Calculations on the (110) surface of Pd₄Sc₅Zn (P4/mmm, no. 123) (t_film = 4.6 Å) with r2SCAN meta-GGA yield a surface energy of 1.29 J/m2.
With r2SCAN meta-GGA, we obtain for the (110) surface of Cl₃FrTl (Fm3̄m, no. 225) (t_film = 7.8 Å) a calculated smallest direct gap of 2.603 eV.
Calculations on the (110) surface of LiTaIrAl (F-43m) (19.4 Å film) with r2SCAN meta-GGA yield a work function of 3.72 eV.
With HSE06 hybrid DFT, we obtain for the (001) surface of O₈Pb₂TeU (P2₁/c, no. 14) (t_film = 7.9 Å) a calculated band gap of 3.64 eV.
With DFT-LDA, we obtain for CaFeIrP2 (I-4m2) (remark: doubtful: it includes the strain energy of another functional's geometry) a formation energy of -0.95 eV/atom.
With r2SCAN+D3(BJ)-ATM, we obtain for the (11-20) surface of InGaO2 (R-3m) (4.5 Å film) (remark: doubtful: it includes the strain energy of another functional's geometry) a surface energy of 1.53 J/m2.
With DFT-LDA, we obtain for BaCuInMg₂ (Fmm2, no. 42) (remark: doubtful: the cell's symmetry or starting geometry may have kept it from a lower structure) a density of states within about 0.4 eV of the Fermi level of 0.726 states/eV per atom.
With MACE-MPA-0 (machine-learned potential), we obtain for Ti3NbFe2 (P4/mmm) a volume of 14.5 Å³/atom.
With r2SCAN meta-GGA, we obtain for the (110) surface of Al₂CuPt₂Ti (P2/m, no. 10) (t_film = 7.5 Å) a density of states within about 0.2 eV of the Fermi level of 0.639 states/eV per atom.
Calculations on substitutional P on the Se site (P_Se) (next to 3 Zr) in PtSe₂Te₂Zr (P3m1, no. 156) (1/8 substitution) with TM yield a density of states within about 0.4 eV of the Fermi level of 0.209 states/eV per atom.
With DFT-LDA, we obtain for the (010) surface of CaPb2Te3 (Immm) (6.4 Å film) (remark: doubtful: it includes the strain energy of another functional's geometry) a surface energy of 0.27 J/m2.
Calculations on CoSiV (P6₃mc, no. 186) with r2SCAN-L yield a calculated band gap of 0.00 eV.
Calculations on a neutral lattice vacancy (V_C) in simple hexagonal graphite (carbon) (calculated in a cell of 72 atoms) with HSE06 hybrid DFT (remark: doubtful: a hybrid seldom loses a moment, so this one has probably kept a false state from its start) yield a calculated gap between filled and empty levels of 0.000 eV, a net spin moment of the cell of 0.001 μB and a largest spin moment on one atom of 0.002 μB.
Calculations on the (010) surface of HgS₂Zn (Pna2₁, no. 33) (t_film = 15.9 Å) with HISS yield an electron affinity of 4.20 eV.
Calculations on MgLa2IrO6 (P21/c) with r2SCAN meta-GGA yield a net magnetic moment of 0.10 μB/atom.
With vdW-DF2, we obtain for substitutional Ti on the Nb site (Ti_Nb) (site 2 of 2) in niobium trisulphide-I (1/8 substitution) (remark: doubtful: it includes the strain energy of another functional's geometry) a substitution energy of -0.74 eV.